{"compound": "substitutional Fe on an Ga site near the amorphous SiO2/amorphous InGaZnO4 interface", "system": "2.6 Å into the amorphous InGaZnO4 from interface 1", "method": "HISS", "remark": "one site in one model; the glass itself may hold the carrier", "defect level (+2/+1) above EV of a-InGaZnO4 [eV]": 0.36, "defect level (+1/0) above EV of a-InGaZnO4 [eV]": 0.82}
{"compound": "an O vacancy with added 2 H near the interface of amorphous HfO2 on amorphous InGaZnO4", "system": "2.0 Å into the amorphous InGaZnO4 from interface 2", "method": "HISS", "remark": "one site in one model; the glass itself may hold the carrier; the passivant doesn't stay bonded at the defect; the same calculation in HSE06 missed its lab check", "defect level (+4/+2) above EV of a-InGaZnO4 [eV]": 3.41}
{"compound": "oxygen-vacancy–nitrogen complex near the interface of an amorphous Al2O3 film on amorphous InGaZnO4", "system": "5.1 Å into the amorphous Al2O3 from interface 2", "method": "TASK", "remark": "one site in one model; the defect moves or rebonds away from this site; a nearby site is lower; a lower state of another sort isn't counted; includes a wider rearrangement of the stack; an unsure charge correction; the same calculation in HSE06 missed its lab check", "defect level (+4/0) above EV of a-InGaZnO4 [eV]": 1.40}